crystal  space group  theory  remark  E$_{form}$ [eV atom⁻¹]
monoclinic CdPbCaO$_2$Cl$_2$  Cm, no. 8  HSE06  doubtful: it includes the strain energy of another functional's geometry  -1.7
tetragonal Al$_5$RhTi  P4/mmm, no. 123  SCAN  -  -0.6
Pt4GaSi  P4/mmm  MS-PBEl  -  -0.7
monoclinic AgScSe$_2$  C2/m, no. 12  PET-OMat-S+D3(BJ) (machine-learned potential)  -  -1.1
rhombohedral GaCuAuLa  R3m, no. 160  r2SCAN+rVV10  -  -0.5
rhombohedral InBSb$_2$  R3m, no. 160  HSE06  -  0.3
tetragonal Al$_5$CoTaTi  P4/mmm, no. 123  AM05  not the ground state  -0.2
tetragonal Sc$_5$Te  P4/mmm, no. 123  LAK  doubtful: it includes the strain energy of another functional's geometry  -0.3